First-principles data

We ran vdW-DF3-opt1 on Sn2SiGe2 in R3m, No. 160 (remark: doubtful: it includes the strain energy of another functional's geometry) and found that its formation energy from the elements is 0.11 eV/atom.